Simulation summary

- tetragonal Hf-V-Ir compound Hf$_{4}$VIr$_{3}$ (I4/mmm): r²SCAN field gradient Vzz (Hf) -5.78 ×10²¹ V/m², field gradient's asymmetry (Hf) 0.31, quadrupole coupling size (Hf) 471 MHz, highest NQR line (Hf) 100 MHz
- orthorhombic Sc-Ni-Ir compound Sc$_{3}$NiIr$_{2}$ (Cmmm): r²SCAN quadrupole coupling size (Ir) 149 MHz, highest NQR line (Ir) 75.0 MHz
- triclinic La$_{6}$TcCl$_{10}$ (lanthanum technetium chloride) (P1): r2SCAN+rVV10 nearest neighbours (La–Tc) 2.39 Å, nearest neighbours (La–Cl) 2.85 Å
- tetragonal Mg-Zr-Ir-Zn compound MgZrIr$_{4}$Zn$_{2}$ (P4/mmm): r²SCAN field gradient Vzz (Ir) -2.45 ×10²¹ V/m², field gradient's asymmetry (Ir) 0.00, quadrupole coupling size (Ir) 48.4 MHz, highest NQR line (Ir) 24.2 MHz
- tetragonal Ba-Sr-Zn compound BaSr$_{4}$Zn (P4/mmm): r²SCAN universal anisotropy index 1.0
- orthorhombic Hf-Ir-Ga compound HfIrGa$_{2}$ (Cmcm): r²SCAN quadrupole coupling size (Ir) 345 MHz, highest NQR line (Ir) 181 MHz
- rhombohedral BBa$_{2}$Pt$_{6}$Si (R-3m): r²SCAN field gradient Vzz (Pt) -23.4 ×10²¹ V/m², field gradient's asymmetry (Pt) 0.26
- tetragonal Ir-Au-Zn compound IrAuZn (P4/nmm), 197Au Mössbauer parameters: r²SCAN quadrupole splitting (Au) 1.23 mm/s, field gradient Vzz (Au) 11.6 ×10²¹ V/m², field gradient's asymmetry (Au) 0.00
- melt-quenched amorphous Zr-Si (22 at.% Si, balance Zr): r²SCAN (remark: a learned potential made the glass; the density missed its lab check) Young's modulus 89.783 GPa
- cubic Pb$_{3}$SnTe$_{4}$ (lead tin telluride) (Pm-3m), free carriers (electrons): HSE06 + spin-orbit coupling Seebeck coefficient at 600 K (doping 1e+18 per cm³) -40 μV/K, Seebeck coefficient at 600 K (doping 1e+19 per cm³) -80 μV/K, Seebeck coefficient at 600 K (doping 1e+20 per cm³) -89 μV/K
- Mg2AuAlSe4 (I-42m), holes: HSE06 + spin-orbit coupling Seebeck coefficient at 600 K (doping 1e+18 per cm³) 793 μV/K, Seebeck coefficient at 600 K (doping 1e+19 per cm³) 595 μV/K, Seebeck coefficient at 600 K (doping 1e+20 per cm³) 396 μV/K, Seebeck coefficient at 600 K (doping 1e+21 per cm³) 198 μV/K
- monoclinic At$_{3}$Hg (C2): r2SCAN+rVV10 field gradient Vzz (Hg) 9.44 ×10²¹ V/m², field gradient's asymmetry (Hg) 0.58, quadrupole coupling size (Hg) 88.3 MHz, highest NQR line (Hg) 46.6 MHz
- monoclinic O$_{9}$Se$_{2}$V$_{2}$ (P2$_{1}$/c), C incorporated on the O sublattice, site 4e at 0.06 0.54 0.84, in the growth that favours it most: r2SCAN+rVV10 with HSE06 band edges (remark: further charges may be stable) formation energy with Fermi level at valence band top (charge +3) 0.20 eV
- LuN (Fm-3m), on the r2SCAN structure: G0W0 from r2SCAN computed band gap 0.91 eV [measured: band gap = 1.6 eV (rock-salt)]
- NbN/BAs (110) Schottky junction: r²SCAN interface energy 1.76 J/m²
- orthorhombic Co-Pt compound CoPt$_{2}$ (Cmcm): r²SCAN interband ε2 (3 eV) 15, interband ε2 (5 eV) 5.7
- GdScO3 (Imma): r2SCAN + spin-orbit coupling magnetic anisotropy constant 0.084 MJ/m³, magnetic anisotropy energy 0.033 meV per magnetic atom
- Pm-3m MgAu(110) on P-43m Cu3NbS4(110): r2SCAN+rVV10 interface dipole -1.61 eV
- cubic CoNiP (cobalt nickel phosphide) (F-43m): r²SCAN lowest plasmon 21.84 eV
- orthorhombic Ba$_{5}$PtSb$_{2}$ (barium platinum antimonide) (Pnma), 121Sb Mössbauer parameters: r2SCAN+rVV10 isomer shift against InSb (Sb) 1.19 mm/s, quadrupole coupling (Sb) -2.34 mm/s, field gradient Vzz (Sb) 5.34 ×10²¹ V/m², field gradient's asymmetry (Sb) 0.17
- orthorhombic NbWB (niobium tungsten boride) (Cmcm): r²SCAN least unscreened plasma energy over polarisations 4.40 eV
- skippenite (Bi$_{2}$Se$_{2}$Te), free carriers (electrons): HSE06 + spin-orbit coupling Seebeck coefficient at 900 K (doping 1e+18 per cm³) -58 μV/K
- amorphous Al0.9P0.1O1.6 on 4H-SiC: r²SCAN (remark: a learned potential made the glass) insulator density 2.654 g/cm³, insulator's optical permittivity 2.449
- ZrSi$_{2}$/AlGaAs$_{2}$ (001) Schottky junction: r2SCAN with HSE06 band edges (remark: this method failed a lab check: a barrier's change between two contacts on one III–V crystal; this method failed a lab check: a barrier's change between two nitrides or other such compounds on Si or Ge) electron barrier 0.80 eV, hole barrier 0.94 eV